{"compound": "Pb2HfNbO6", "space_group": "P4/mmm", "system": "+4.5% shear strain between [110] and [001]", "method": "CHGNet 0.3.0 (machine-learned potential)", "strain energy per atom [meV/atom]": 2.701, "σ_shear [GPa]": 1.543}